Computed values

Formula  Space group  Method  E_mix (ref. MgGeCS and MgGeCSe, both Pmm2) [meV atom⁻¹]
Mg2Ge2C2SeS  Fmm2, orthorhombic  r²SCAN  3.225